DFT results

Q: What does PBE give for the Al6As5P(010) surface (space group Cm) (film thickness 6.0 Å)?
A: The γ_surf is 0.77 J m⁻².

Task: estimate the r2SCAN result for the WGeSi(100) surface (space group I4mm) (film thickness 8.1 Å) (remark: doubtful: it includes the strain energy of another functional's geometry).
Answer: γ_surf 2.43 J m⁻²

Q: What does r2SCAN give for the α-quartz germanium dioxide(0001) surface (space group P3_221) (film thickness 11.4 Å)?
A: The average distance from each atom to its closest neighbor is 1.738 Å, the separation of the film's two opposite outermost atomic planes is 8.755 Å and the shortest interatomic contact is 1.730 Å.

Q: What does rev-vdW-DF2 give for a two-dimensional structure of BN (boron nitride) (space group P-6m2) (2 monolayers)?
A: The average distance from each atom to its closest neighbor is 1.449 Å, the separation of the outermost nuclei along the surface normal is 3.286 Å and the average layer spacing d_avg is 3.285 Å.

Q: What does LDA give for TiV4Si3 (space group I4/mcm)?
A: The density of states N(E) averaged over approximately EF ± 0.4 eV is 0.858 states/eV per atom.

Q: What does PBE give for In2GaAlSb4 (space group R3m)?
A: The a-axis length is 4.551 Å, the unit cell dimension c is 44.54 Å, the density is 5.073 g/cm3, the average distance from each atom to its closest neighbor is 2.752 Å and the shortest interatomic contact is 2.692 Å.

Q: What does optB88-vdW give for a neutral oxygen vacancy (next to 3 Sn) in SnGeO4 (space group Pmn2_1) (vs. pure elements, 24 atoms/cell) (remark: doubtful: it includes the strain energy of another functional's geometry)?
A: The E_form is 4.16 eV.

Q: What does LDA give for the La4Y2O9(100) surface (space group C2/m) (film thickness 13.5 Å)?
A: The E_vac − E_VBM is 4.11 eV.